Computed values

crystal, symmetry, case, theory, remark, result
gas-phase reaction ZrCpCl3 → ZrCl3 + Cp, -, -, a collision-limit estimate on ωB97M(2)//PBE0-D3(BJ), not checked against measurements, "log10(k∞,max/s⁻¹) at 200 °C -26.1; log10(k∞,max/s⁻¹) at 300 °C -18.0; log10(k∞,max/s⁻¹) at 400 °C -12.3"
BaPdSn₃, "I4mm, #107", r2SCAN-optimized geometry, PBEsol + Boltzmann transport with a constant mean free path, the same calculation in r2SCAN missed its lab check; a component's sign depends on the scattering that is assumed, "295 K ordinary Hall coeff. (low field, B along a, − for electrons, + for holes) -0.838 ×10⁻¹⁰ m³/C; ordinary part of the weak-field Hall coefficient at 295 K for H//c (RH < 0 if electron-like) 5.59 ×10⁻¹⁰ m³/C; ordinary ⟨RH⟩ (295 K, B → 0, orientation average) 1.30 ×10⁻¹⁰ m³/C"
metallic rhodium, "Fm-3m, #225", fully relaxed (110)[001] shear deformation, RPBE, past the first instability in r2SCAN, τ_true at shear strain γ = 31.5% 27.5 GPa
N₂ adsorbed on Mo(110) with a precoverage of 7.1 NH nm⁻², -, 1.12 nm² of surface per periodic cell, rev-vdW-DF2, the layer has a lower arrangement that the search missed; the search may have missed a lower arrangement of the layer, sum of net atomic Bader charges over the adsorbate -1.38 e; change in work function due to adsorption 0.16 eV; wavenumber of the stiffest harmonic adsorbate mode 1131 cm⁻¹
self-trapped holes (a peroxide at charge +2) in amorphous InGaZnO4 of low density (4.75 g/cm³), -, "on atoms within a few Å of an O site at the top of the valence band, originally bonded to Zn at 1.92 Å, Zn at 1.94 Å, In at 2.12 Å", HSE06 (relaxed in HSE06), "a learned potential made the glass; not checked against measurements, and a related check on crystals missed; one site in one model; includes a lasting rearrangement of the glass", effective correlation energy U -0.44 eV
zirconium monocarbide, "Fm-3m, #225", γ-line for a rigid shift of 1/2[110] on the (001) plane, DFT (r2SCAN), not checked against measurements, "unstable stacking fault energy γ_usf with relaxation only normal to the slip plane 2916 mJ/m²; normalised shear displacement at the peak of the γ-line, out-of-plane relaxation only 0.5; theoretical shear strength from the maximum slope of the γ-surface slip path, with relaxation only perpendicular to the slip plane 27.40 GPa"
the reaction Ti(C6H6)(NH2)* → Ti(NH2)* + C6H6* on N/Ti-terminated TiN(100), -, -, harmonic transition-state theory on RPBE//rev-vdW-DF2, -, "log10 k_fwd (s⁻¹) at 200 °C -5.1; log10 k_fwd (s⁻¹) at 300 °C -1.8; log10 k_fwd (s⁻¹) at 400 °C 0.6; log₁₀(k_−1/s⁻¹), reverse step, per site with θ = 1 for each reacting adsorbate, T = 300 °C 11.2"
an isolated pair of neutral Ti and Bi atoms, -, lowest electronic state found, scalar-relativistic r2SCAN, -, HOMO energy at 0.7 Å -3.50 eV; HOMO energy at 0.8 Å -3.73 eV; HOMO energy at 0.9 Å -4.79 eV; HOMO energy at 1 Å -4.82 eV; HOMO energy at 1.1 Å -4.06 eV; HOMO energy at 1.2 Å -4.33 eV
shorted metal-ferroelectric-metal structure of Pca2_1 Hf₀.₅Zr₀.₅O₂(111) with Ru(0001) as top and bottom electrodes, -, "6 cation planes thick, ordered alloy, hcp Ru strained to fit the film, abrupt single-domain model, polarization counted from cubic fluorite, polarized from bottom to top, with one added O atom in the bottom electrode, one per 45 Å², neutral cell, planes counted from the interface that the polarization points away from", r2SCAN+rVV10, not checked against measurements, defect-induced Δ(E_band − EF) in cation plane 1 0.06 eV; defect-induced Δ(E_band − EF) in cation plane 2 0.09 eV; defect-induced Δ(E_band − EF) in cation plane 3 0.07 eV; defect-induced Δ(E_band − EF) in cation plane 4 0.06 eV; defect-induced Δ(E_band − EF) in cation plane 5 0.03 eV; defect-induced Δ(E_band − EF) in cation plane 6 0.01 eV
Al(CH₃)₃ adsorbed on Ru(0001) with a precoverage of 5.9 CH₃ nm⁻², -, 1.02 nm² of surface per periodic cell, RPBE//rev-vdW-DF2, "the same calculation in rev-vdW-DF2 missed its lab check on clean surfaces; the layer rearranges into a higher form than its reference, and a lower one may exist; an adsorbed state may be short-lived", shift in adsorption energy vs. the clean surface (positive if weaker) 0.91 eV
a-SiO₂ (4.1 OH/nm²), -, "reaction [C4H12NSi]* + Ru(cymene)(chd) → [C4H12NSi]Ru(cymene)* + chd (Ru(cymene)(chd) = (1,3-cyclohexadiene)(p-cymene)ruthenium) at a full inhibitor layer of bis(dimethylamino)dimethylsilane (bound by SiMe2(NMe2)2 + H* → SiC4H12N* + C2H7N; 2.1 per nm²), less one molecule per cell,, cell footprint 1.45 nm²", rev-vdW-DF2//r2SCAN+rVV10, "not checked against measurements; from a constrained structure, not a true saddle; one patch of a glass that a learned potential made; the reference layer relaxed to a lower form; the slab has a lower form; the true top may be higher", ETS relative to the separated reactants 1.77 eV; energy barrier with respect to the adsorbed state 2.63 eV
glassy Ta₂O₅, -, "reaction Ta-O + NH3 → Ta-NH2 + H-O of one molecule with one Ta-O bond, one bond chosen for product stability, 1.92 Å long, coordination 5 O at the attacked Ta and 2 Ta at the leaving O, angle at that O 153°", transition-state theory on r2SCAN+rVV10, not checked against measurements; a learned potential made the glass; may be several orders of magnitude too high; the search is unsure in glasses with a metal; the attacked bond doesn't fully break; no tunnelling or back reaction, "intrinsic rate constant at 25 °C with the molecule in place at the bond (log10 of the value in s⁻¹) -13.9; lg r at 25 °C (reaction frequency r per bond in s⁻¹, gas uptake equilibrated at 1 bar) -13.9"